{"compound": "Pm-3m BaNbO3(111) on P63/mmc Al5C3N(0001)", "method": "r²SCAN+rVV10 with HSE06 band edges", "remark": "this method failed a lab check: a barrier's change between two metals on one substrate", "n-type Schottky barrier height [eV]": 0.0791, "p-type Schottky barrier height [eV]": 2.22}
{"compound": "film of MoSe2(0001) on Ag2GeS3(010)", "method": "r²SCAN+rVV10 with HSE06 band edges", "hole barrier from the film into the substrate [eV]": 0.706, "electron barrier from the substrate into the film [eV]": 0.486}